C2F9N2Na2O3S2Sb5 in P-1 / r2SCAN+rVV10 / atomic volume: 15.9 Å³ per atom
F6Mg2Ni in P42/mnm / r2SCAN+U / bulk-to-shear modulus ratio: 2.18 / longitudinal wave speed c_L: 6.93 km/s / transverse sound velocity: 3.70 km/s / Debye velocity: 4.13 km/s / characteristic Debye temperature Θ: 554 K / minimum phonon thermal conductivity: 1.6 W m-1 K-1
Al2GaRhSc3Sn2 in Amm2 / r2SCAN / Fermi-level DOS projected onto Sn 5p orbitals (per eV per Sn atom): 0.085
MgPdRhSb in F-43m / r2SCAN / average atomic basin volume of magnesium from Bader analysis: 5.4 Å³ / average atomic basin volume of rhodium from Bader analysis: 20.7 Å³ / average atomic basin volume of palladium from Bader analysis: 19.4 Å³ / average atomic basin volume of antimony from Bader analysis: 19.8 Å³